DFT-r2SCAN predicts that the hexagonal Mn₃Ge(10-10) surface has a specific surface energy of 1.14 J/m².
DFT-r2SCAN predicts that CaLi₂GeO₄ (I-42m) has a net spin moment of 0.00 μB/atom.